DFT results

compound & system & method & Ru 3d5/2 binding energy (referenced to the Fermi level, calibrated to one measured line) [eV] & Ru 3d5/2 relative binding energy (substrate line set to zero) [eV] \\
\hline
pristine Ru(0001) & surface Ru atom (bonded to 9 Ru, and to C of the adsorbate; 0.1 Å above the adsorbate-free surface's top heavy atom; one of 2 alike) beside intact adsorbed CH2, coverage 0.99 × 10¹⁴ cm⁻² & PBEsol ΔSCF on r2SCAN+rVV10 geometries & 279.76 & -0.23 \\